Q: What does optB88-vdW give for lithium indium gallium selenide (Li₄In₃GaSe₈) (space group R3m) (remark: doubtful: it includes the strain energy of another functional's geometry)?
A: The mixing energy relative to LiInSe₂ and LiGaSe₂ in the R3m structure is 0.881 meV atom⁻¹.